DFT results

- Mg2Mn3AlSe8 (R-3m): MACE-MPA-0 (machine-learned potential) C44 14.81 GPa, isotropic Poisson ratio (VRH) 0.370, longitudinal sound velocity vl (polycrystalline) 4.248 km/s, aggregate shear-wave velocity VS 1.929 km/s, θD^el 227.4 K
- Hf2NbCr2C5 (No. 160), ferromagnetic (10-10) planes stacked antiferromagnetically: GGA-PBE (remark: doubtful) electronic density of states near the Fermi level (within about 0.4 eV) 0.594 states/eV per atom, maximum site-projected spin moment 0.018 Bohr magnetons, energy difference ΔE relative to the ferromagnetically initialised solution 134.4 meV per Cr atom
- WMo3 (No. 10), uniaxially strained by -1.2% along [001]: r²SCAN atomic volume 15.7 Å³/atom
- h-boron nitride, 2 GPa: rev-vdW-DF2 C33 57.54 GPa, C44 5.82 GPa, isotropic Poisson ratio (VRH) 0.235 [experiment: BN (hexagonal, P63/mmc) at ambient pressure: C33 32 GPa, C44 6.2 GPa (Raman spectroscopy), Poisson's ratio 0.1 (ceramic, hot isostatically pressed, porosity up to 2%)]
- BaPbSn2O6 (Pmm2): GGA-PBEsol CBM effective mass 0.23 m0
- Gd2Fe12P7 (No. 174): PBE+U net magnetization 0.70 μB/atom
- Hf2ZrSe4Te2 (No. 156): r2SCAN+D3(BJ) electronic density of states near the Fermi level (within about 0.2 eV) 0.173 states/eV per atom
- W2SSe3 (No. 156): PBE0 theoretical energy band gap 1.96 eV